Relaxed structures from a DFT study of interstitial F at the 90° Shockley partial in Si (Fd-3m)

They can include metastable forms and reference structures, such as a clean host or a free molecule. Learned potentials proposed many of the starting structures, and made any amorphous part.

The defect in the dipole's cell (FSi576, charge -1), relaxed in r2SCAN:
577
Lattice="18.8433 -18.9121 -0.0004 21.0148 18.9121 -0.0003 0 0 15.3992" pbc="T T T"
Si 16.458 -12.995 0.041
Si 23.088 -12.988 0.041
Si 18.674 -12.204 0.035
Si 25.26 -12.151 0.035
Si 11.925 -9.854 0.027
Si 7.475 -6.655 0.048
Si 9.706 -5.789 0.043
Si 32.949 6.657 0.035
Si 28.49 9.858 0.027
Si 15.169 12.172 0.039
Si 21.756 12.212 0.038
Si 17.346 12.997 0.041
Si 23.971 13 0.046
Si 21.017 -16.15 0.097
Si 16.562 -15.355 0.083
Si 9.698 -3.373 0.065
Si 31.794 -2.853 0.141
Si 5.071 -2.747 0.105
Si 35.369 2.739 0.095
Si 8.651 2.899 0.127
Si 4.348 3.572 0.097
Si 17.252 15.347 0.092
Si 23.875 15.359 0.09
Si 19.427 16.16 0.099
Si 37.966 -0.393 0.177
Si 2.493 0.405 0.186
Si 35.709 0.389 0.247
Si 4.747 -0.39 0.255
Si 9.095 0.621 0.529
Si 31.349 -0.561 0.561
F 31.127 2.706 1.069
Si 11.362 0.629 1.424
Si 29.074 -0.568 1.475
Si 15.742 -0.397 1.691
Si 24.669 0.404 1.709
Si 26.373 -5.91 1.848
Si 26.439 -3.568 1.813
Si 13.149 -3.476 1.821
Si 19.897 -3.542 1.829
Si 28.652 -2.863 1.797
Si 15.447 -2.743 1.818
Si 22.131 -2.733 1.821
Si 22.405 -0.385 1.765
Si 18 0.394 1.756
Si 18.281 2.742 1.817
Si 24.969 2.75 1.822
Si 11.778 2.911 1.783
Si 27.267 3.49 1.821
Si 13.992 3.597 1.802
Si 20.516 3.55 1.83
Si 14.053 5.936 1.843
Si 15.294 -9.841 1.925
Si 21.949 -9.841 1.916
Si 28.522 -9.792 1.866
Si 17.526 -9.057 1.914
Si 24.145 -9.03 1.907
Si 30.738 -6.778 1.865
Si 17.558 -6.694 1.873
Si 24.167 -6.684 1.867
Si 13.084 -5.857 1.876
Si 19.789 -5.901 1.867
Si 20.628 5.909 1.867
Si 27.325 5.866 1.874
Si 16.259 6.704 1.866
Si 22.859 6.702 1.876
Si 9.688 6.803 1.859
Si 16.282 9.048 1.908
Si 22.897 9.064 1.916
Si 11.905 9.817 1.867
Si 25.128 9.85 1.926
Si 18.478 9.854 1.917
Si 17.706 -16.146 2.018
Si 19.901 -15.349 2.012
Si 13.09 -13.01 1.98
Si 19.791 -12.994 1.966
Si 15.321 -12.212 1.96
Si 21.987 -12.195 1.959
Si 10.813 -9.031 1.955
Si 10.827 -6.624 1.956
Si 32.919 -5.974 1.97
Si 6.319 -5.886 1.978
Si 6.248 -3.513 2.017
Si 35.016 -2.795 2.042
Si 8.469 -2.648 2.026
Si 5.444 2.771 2.033
Si 34.279 3.538 2.042
Si 7.572 3.664 2.038
Si 7.511 5.996 1.966
Si 29.584 6.619 1.956
Si 29.61 9.028 1.952
Si 18.444 12.207 1.963
Si 25.107 12.22 1.965
Si 20.642 13.003 1.97
Si 20.54 15.358 2.018
Si 22.737 16.153 2.023
Si 32.865 -3.644 2.052
Si 1.423 -0.398 2.104
Si 39.031 0.408 2.102
Si 34.701 -0.458 2.207
Si 5.813 0.424 2.205
Si 8.091 -0.31 2.388
Si 32.436 0.179 2.482
Si 32.236 2.501 2.483
Si 12.375 -0.306 3.419
Si 28.033 0.314 3.457
Si 25.739 -0.389 3.62
Si 14.667 0.404 3.591
Si 29.641 -3.741 3.745
Si 16.55 -3.541 3.749
Si 23.2 -3.527 3.75
Si 18.81 -2.751 3.749
Si 25.421 -2.733 3.731
Si 12.025 -2.648 3.738
Si 19.077 -0.399 3.687
Si 21.327 0.41 3.693
Si 14.997 2.748 3.719
Si 28.396 2.651 3.744
Si 17.217 3.538 3.744
Si 10.775 3.76 3.733
Si 18.64 -9.843 3.844
Si 25.226 -9.821 3.836
Si 14.169 -9.052 3.846
Si 20.854 -9.047 3.836
Si 27.422 -9.045 3.793
Si 14.197 -6.67 3.805
Si 20.884 -6.689 3.796
Si 27.422 -6.726 3.777
Si 29.64 -6.046 3.778
Si 16.451 -5.903 3.793
Si 23.097 -5.883 3.788
Si 21.603 2.759 3.751
Si 23.865 3.548 3.751
Si 17.323 5.895 3.786
Si 23.966 5.91 3.794
Si 10.781 6.066 3.772
Si 12.999 6.744 3.772
Si 19.537 6.699 3.797
Si 26.219 6.677 3.807
Si 13.002 9.065 3.794
Si 19.571 9.058 3.838
Si 26.253 9.057 3.846
Si 15.2 9.836 3.837
Si 21.785 9.852 3.846
Si 21.015 -16.151 3.948
Si 16.595 -15.35 3.949
Si 16.461 -12.992 3.894
Si 23.086 -12.99 3.891
Si 18.675 -12.202 3.884
Si 25.258 -12.155 3.884
Si 11.93 -9.851 3.879
Si 7.476 -6.657 3.896
Si 9.706 -5.79 3.893
Si 9.698 -3.373 3.914
Si 4.347 3.57 3.947
Si 30.727 5.79 3.895
Si 32.954 6.663 3.903
Si 28.493 9.855 3.876
Si 15.171 12.169 3.889
Si 21.755 12.212 3.889
Si 17.349 12.991 3.9
Si 23.97 13 3.895
Si 23.875 15.359 3.94
Si 31.778 -2.918 4.003
Si 5.071 -2.746 3.955
Si 37.977 -0.394 4.041
Si 2.492 0.404 4.037
Si 35.41 2.749 3.991
Si 8.65 2.899 3.976
Si 30.721 3.379 4.034
Si 17.258 15.338 3.963
Si 19.43 16.158 3.954
Si 4.747 -0.39 4.105
Si 35.728 0.39 4.113
Si 31.314 -0.654 4.418
Si 9.095 0.621 4.378
Si 29.045 -0.608 5.325
Si 11.362 0.629 5.273
Si 15.741 -0.398 5.541
Si 28.638 -2.894 5.648
Si 22.402 -0.38 5.613
Si 18.002 0.394 5.605
Si 24.658 0.407 5.563
Si 11.777 2.911 5.632
Si 28.521 -9.793 5.716
Si 30.737 -6.78 5.715
Si 17.558 -6.693 5.723
Si 24.162 -6.692 5.718
Si 13.084 -5.858 5.726
Si 19.791 -5.899 5.716
Si 26.366 -5.922 5.699
Si 26.426 -3.584 5.664
Si 13.149 -3.476 5.671
Si 19.898 -3.54 5.678
Si 15.447 -2.743 5.667
Si 22.132 -2.731 5.67
Si 18.283 2.744 5.665
Si 24.963 2.749 5.672
Si 27.267 3.483 5.67
Si 13.99 3.597 5.651
Si 20.516 3.55 5.678
Si 14.052 5.936 5.692
Si 20.628 5.909 5.717
Si 27.334 5.861 5.724
Si 16.258 6.704 5.715
Si 22.861 6.702 5.724
Si 9.688 6.802 5.71
Si 11.904 9.815 5.717
Si 13.098 -13.023 5.832
Si 19.792 -12.993 5.817
Si 15.323 -12.213 5.813
Si 21.987 -12.196 5.81
Si 15.296 -9.842 5.775
Si 21.947 -9.843 5.766
Si 17.526 -9.056 5.765
Si 10.813 -9.028 5.804
Si 24.142 -9.035 5.757
Si 10.827 -6.624 5.805
Si 32.923 -5.991 5.825
Si 6.32 -5.885 5.826
Si 7.51 5.995 5.816
Si 29.591 6.625 5.802
Si 16.281 9.048 5.758
Si 29.609 9.031 5.802
Si 22.897 9.064 5.765
Si 25.128 9.849 5.775
Si 18.479 9.851 5.769
Si 18.445 12.203 5.818
Si 25.107 12.22 5.814
Si 20.642 13.003 5.821
Si 17.721 -16.144 5.882
Si 19.911 -15.347 5.87
Si 32.866 -3.667 5.909
Si 6.248 -3.512 5.866
Si 34.992 -2.764 5.887
Si 8.469 -2.648 5.876
Si 31.98 2.641 5.943
Si 5.444 2.771 5.883
Si 34.194 3.518 5.879
Si 7.572 3.664 5.888
Si 20.542 15.358 5.871
Si 22.739 16.152 5.874
Si 1.43 -0.399 5.959
Si 34.636 -0.414 6.048
Si 39.042 0.409 5.96
Si 5.812 0.424 6.055
Si 8.091 -0.31 6.237
Si 32.351 0.297 6.249
Si 12.375 -0.305 7.268
Si 28.021 0.309 7.308
Si 14.666 0.405 7.44
Si 19.075 -0.402 7.539
Si 25.734 -0.388 7.467
Si 21.326 0.409 7.543
Si 27.423 -9.044 7.644
Si 20.883 -6.689 7.646
Si 27.425 -6.724 7.628
Si 29.644 -6.044 7.63
Si 16.45 -5.905 7.643
Si 23.097 -5.882 7.638
Si 29.648 -3.738 7.597
Si 16.549 -3.542 7.598
Si 23.198 -3.526 7.6
Si 18.809 -2.752 7.599
Si 25.419 -2.735 7.581
Si 12.026 -2.647 7.588
Si 28.382 2.65 7.592
Si 14.994 2.749 7.567
Si 21.601 2.76 7.598
Si 17.214 3.539 7.591
Si 23.859 3.55 7.599
Si 10.776 3.76 7.583
Si 17.322 5.895 7.634
Si 23.965 5.911 7.644
Si 10.781 6.065 7.623
Si 12.999 6.743 7.623
Si 19.535 6.699 7.645
Si 13.002 9.064 7.644
Si 16.462 -12.992 7.744
Si 23.087 -12.989 7.742
Si 18.676 -12.202 7.735
Si 25.259 -12.154 7.735
Si 11.928 -9.855 7.727
Si 18.64 -9.842 7.695
Si 25.227 -9.82 7.687
Si 14.167 -9.052 7.695
Si 20.853 -9.047 7.686
Si 7.475 -6.653 7.745
Si 14.197 -6.672 7.655
Si 9.706 -5.788 7.741
Si 30.716 5.789 7.738
Si 26.22 6.679 7.652
Si 32.946 6.658 7.746
Si 19.57 9.057 7.688
Si 26.253 9.059 7.694
Si 15.201 9.832 7.691
Si 21.784 9.853 7.694
Si 28.491 9.86 7.723
Si 15.172 12.163 7.745
Si 21.755 12.212 7.739
Si 17.344 13.001 7.747
Si 23.97 13.001 7.744
Si 21.022 -16.15 7.802
Si 16.569 -15.351 7.79
Si 9.698 -3.372 7.764
Si 31.779 -2.885 7.836
Si 5.071 -2.745 7.804
Si 35.375 2.755 7.812
Si 8.651 2.899 7.826
Si 30.715 3.371 7.787
Si 4.352 3.571 7.8
Si 17.246 15.354 7.803
Si 23.876 15.36 7.791
Si 19.424 16.162 7.801
Si 37.96 -0.392 7.883
Si 2.496 0.405 7.891
Si 35.705 0.399 7.948
Si 4.75 -0.389 7.957
Si 31.326 -0.606 8.23
Si 9.095 0.621 8.228
Si 11.362 0.629 9.123
Si 29.059 -0.598 9.164
Si 15.74 -0.397 9.39
Si 24.657 0.406 9.409
Si 26.369 -5.917 9.548
Si 26.431 -3.578 9.513
Si 13.149 -3.476 9.521
Si 19.896 -3.543 9.529
Si 28.645 -2.885 9.497
Si 15.447 -2.743 9.517
Si 22.129 -2.734 9.522
Si 22.398 -0.386 9.465
Si 17.998 0.394 9.455
Si 18.274 2.743 9.512
Si 24.956 2.752 9.518
Si 11.778 2.912 9.482
Si 27.253 3.485 9.512
Si 13.992 3.597 9.502
Si 20.505 3.551 9.52
Si 14.053 5.937 9.543
Si 15.294 -9.843 9.625
Si 21.948 -9.842 9.616
Si 28.522 -9.793 9.566
Si 17.525 -9.057 9.614
Si 24.144 -9.033 9.607
Si 30.738 -6.781 9.566
Si 17.557 -6.694 9.573
Si 24.164 -6.689 9.568
Si 13.084 -5.856 9.575
Si 19.789 -5.902 9.567
Si 20.624 5.909 9.564
Si 27.329 5.865 9.573
Si 29.587 6.635 9.64
Si 16.26 6.702 9.567
Si 22.854 6.705 9.569
Si 9.689 6.803 9.56
Si 16.282 9.045 9.611
Si 29.606 9.038 9.647
Si 22.894 9.067 9.613
Si 11.905 9.815 9.568
Si 18.478 9.855 9.618
Si 25.125 9.854 9.62
Si 17.707 -16.143 9.722
Si 19.902 -15.349 9.715
Si 13.094 -13.022 9.673
Si 19.791 -12.994 9.667
Si 15.32 -12.213 9.66
Si 21.988 -12.196 9.66
Si 10.812 -9.026 9.651
Si 10.827 -6.621 9.655
Si 32.918 -5.977 9.672
Si 6.318 -5.88 9.673
Si 32.858 -3.647 9.749
Si 6.249 -3.509 9.715
Si 34.989 -2.754 9.736
Si 8.47 -2.647 9.726
Si 31.965 2.648 9.711
Si 5.448 2.771 9.735
Si 34.182 3.519 9.716
Si 7.574 3.664 9.739
Si 7.511 5.996 9.666
Si 18.443 12.209 9.665
Si 25.107 12.223 9.662
Si 20.641 13.004 9.67
Si 20.538 15.36 9.718
Si 22.736 16.153 9.723
Si 1.421 -0.398 9.806
Si 39.028 0.409 9.804
Si 34.63 -0.404 9.894
Si 5.816 0.424 9.906
Si 8.094 -0.309 10.089
Si 32.347 0.315 10.086
Si 12.375 -0.305 11.119
Si 28.024 0.315 11.142
Si 25.733 -0.392 11.313
Si 14.668 0.404 11.291
Si 29.65 -3.735 11.445
Si 16.549 -3.541 11.449
Si 18.808 -2.751 11.449
Si 25.418 -2.735 11.43
Si 12.026 -2.647 11.438
Si 19.073 -0.4 11.387
Si 21.321 0.409 11.392
Si 14.997 2.748 11.419
Si 28.373 2.659 11.425
Si 21.58 2.76 11.442
Si 17.218 3.537 11.445
Si 23.83 3.555 11.43
Si 10.778 3.761 11.434
Si 18.638 -9.844 11.544
Si 25.228 -9.819 11.537
Si 14.167 -9.05 11.545
Si 20.853 -9.048 11.536
Si 27.424 -9.042 11.493
Si 14.197 -6.67 11.504
Si 20.883 -6.69 11.496
Si 27.426 -6.722 11.477
Si 29.645 -6.041 11.48
Si 16.45 -5.903 11.493
Si 23.096 -5.884 11.488
Si 23.198 -3.528 11.45
Si 17.323 5.894 11.487
Si 23.956 5.916 11.488
Si 10.782 6.066 11.473
Si 13 6.745 11.473
Si 19.537 6.699 11.495
Si 26.206 6.691 11.491
Si 13.003 9.066 11.495
Si 19.571 9.056 11.536
Si 26.246 9.068 11.54
Si 15.2 9.838 11.539
Si 21.785 9.853 11.545
Si 21.018 -16.15 11.648
Si 16.563 -15.351 11.636
Si 16.46 -12.992 11.591
Si 23.088 -12.989 11.591
Si 18.674 -12.203 11.585
Si 25.259 -12.153 11.585
Si 11.929 -9.849 11.575
Si 7.473 -6.646 11.592
Si 9.706 -5.787 11.592
Si 9.698 -3.372 11.614
Si 30.705 3.39 11.558
Si 4.349 3.571 11.648
Si 30.712 5.804 11.572
Si 32.947 6.664 11.587
Si 28.484 9.873 11.563
Si 15.17 12.172 11.591
Si 21.755 12.212 11.588
Si 17.343 13.005 11.595
Si 23.97 13.001 11.594
Si 23.875 15.36 11.639
Si 31.779 -2.876 11.684
Si 5.071 -2.746 11.654
Si 37.956 -0.391 11.734
Si 2.494 0.405 11.736
Si 35.367 2.756 11.652
Si 8.653 2.9 11.677
Si 17.244 15.359 11.651
Si 19.422 16.163 11.65
Si 4.748 -0.39 11.805
Si 35.699 0.403 11.798
Si 31.319 -0.595 12.072
Si 9.096 0.621 12.079
Si 29.053 -0.6 13.001
Si 11.363 0.629 12.973
Si 15.741 -0.398 13.242
Si 28.646 -2.885 13.345
Si 22.398 -0.383 13.312
Si 18.002 0.394 13.307
Si 24.652 0.404 13.257
Si 24.905 2.752 13.348
Si 11.779 2.911 13.333
Si 27.177 3.505 13.302
Si 28.523 -9.79 13.416
Si 30.738 -6.775 13.417
Si 17.557 -6.693 13.423
Si 24.164 -6.689 13.417
Si 13.084 -5.857 13.425
Si 19.789 -5.9 13.416
Si 26.369 -5.917 13.398
Si 26.433 -3.579 13.362
Si 13.149 -3.476 13.371
Si 19.895 -3.541 13.378
Si 15.447 -2.743 13.368
Si 22.129 -2.733 13.37
Si 18.282 2.743 13.367
Si 13.992 3.597 13.352
Si 20.514 3.551 13.38
Si 14.054 5.936 13.393
Si 20.626 5.909 13.417
Si 27.309 5.878 13.409
Si 16.259 6.704 13.416
Si 22.858 6.703 13.423
Si 9.689 6.804 13.41
Si 11.905 9.819 13.419
Si 13.094 -13.017 13.517
Si 19.791 -12.994 13.516
Si 15.322 -12.211 13.509
Si 21.987 -12.196 13.509
Si 15.294 -9.841 13.473
Si 21.948 -9.842 13.466
Si 17.525 -9.056 13.464
Si 10.812 -9.026 13.5
Si 24.143 -9.033 13.457
Si 10.827 -6.622 13.505
Si 32.918 -5.97 13.521
Si 6.319 -5.885 13.527
Si 31.971 2.652 13.468
Si 7.511 5.997 13.516
Si 29.561 6.664 13.457
Si 16.282 9.048 13.458
Si 22.896 9.065 13.465
Si 29.597 9.06 13.486
Si 18.479 9.852 13.466
Si 25.127 9.851 13.474
Si 18.444 12.206 13.51
Si 25.107 12.222 13.514
Si 20.642 13.004 13.519
Si 17.706 -16.144 13.567
Si 19.901 -15.349 13.563
Si 32.858 -3.638 13.598
Si 6.248 -3.512 13.567
Si 34.988 -2.75 13.585
Si 8.469 -2.648 13.576
Si 39.034 0.41 13.649
Si 5.446 2.771 13.583
Si 34.185 3.527 13.558
Si 7.573 3.665 13.588
Si 20.54 15.359 13.565
Si 22.738 16.153 13.571
Si 1.425 -0.398 13.653
Si 34.624 -0.398 13.745
Si 5.814 0.424 13.755
Si 8.092 -0.31 13.937
Si 32.335 0.326 13.939
Si 12.376 -0.305 14.968
Si 28.028 0.304 14.992
Si 30.47 3.526 15.038
Si 14.667 0.405 15.141
Si 19.076 -0.403 15.24
Si 25.739 -0.389 15.159
Si 21.328 0.409 15.244
Si 28.245 2.668 15.207
Si 27.427 -9.036 15.343
Si 20.883 -6.689 15.346
Si 27.431 -6.714 15.328
Si 29.65 -6.025 15.331
Si 16.449 -5.906 15.343
Si 23.097 -5.882 15.337
Si 29.661 -3.714 15.299
Si 16.549 -3.543 15.299
Si 23.198 -3.525 15.299
Si 18.808 -2.753 15.3
Si 25.421 -2.735 15.278
Si 12.026 -2.648 15.288
Si 14.997 2.749 15.269
Si 21.601 2.76 15.302
Si 17.219 3.539 15.295
Si 23.857 3.551 15.304
Si 10.777 3.76 15.283
Si 17.324 5.895 15.335
Si 23.961 5.912 15.345
Si 10.781 6.066 15.322
Si 13 6.743 15.322
Si 19.537 6.699 15.346
Si 13.003 9.064 15.343
Si 18.638 -9.844 15.394
Si 25.23 -9.816 15.386
Si 14.167 -9.053 15.394
Si 20.853 -9.048 15.385
Si 14.196 -6.672 15.355
Si 30.686 5.868 15.394
Si 26.214 6.682 15.352
Si 19.571 9.058 15.387
Si 26.251 9.061 15.395
Si 15.2 9.838 15.387
Si 21.786 9.852 15.396
